First-principles data

SiH4(ads) → SiH3(ads) + H(ads) on Mo(321) at a Cl precoverage of 7.2 nm⁻², 1.11 nm² surface supercell by harmonic transition-state theory on RPBE//rev-vdW-DF2 -> log10 of the reverse rate constant in s⁻¹ at 300 °C, per site at unit coverages -0.1, log10(reaction probability per collision from the gas) at 300 °C, site blocking by the layer ignored -5.1
reaction N2H4* → 2 NH2* on Ru(10-15) precovered with 2.2 tmm per nm², 1.35 nm² cell, tmm: trimethylenemethane by harmonic transition-state theory on r2SCAN+rVV10//rev-vdW-DF2 (remark: the same calculation in rev-vdW-DF2 missed its lab check on clean surfaces' barriers; the layer has a lower arrangement that the search missed; counts from the reactant's rearranged layer; the search may have missed a lower arrangement of the layer) -> log10 of the reverse rate constant in s⁻¹ at 300 °C, per site at unit coverages -14.3
scission of surface-bound CHCHCCCH into surface-bound C2H2 and CHCC on the Co/Si termination of CoSi2(110) by harmonic transition-state theory on optB88-vdW//rev-vdW-DF2 (remark: the same calculation in rev-vdW-DF2 missed its lab check on barriers) -> log10 of the reverse rate constant in s⁻¹ at 300 °C, per site at unit coverages 1.3
step Ir(cyclo-CCH2CH2CHCHCH2CH2CH)* → Ir* + cyclo-CCH2CH2CHCHCH2CH2CH* on Ir(111) + 3.9 N/nm², 1.03 nm² surface supercell by harmonic transition-state theory on r2SCAN+rVV10//rev-vdW-DF2 (remark: the same calculation in rev-vdW-DF2 missed its lab check on clean surfaces' barriers; the layer rearranges into a higher form than its reference, and a lower one may exist; a lower path may have been missed; DFT didn't follow the whole path; the saddle is mainly another motion than the bond's breaking) -> log10 of the reverse rate constant in s⁻¹ at 300 °C, per site at unit coverages 0.6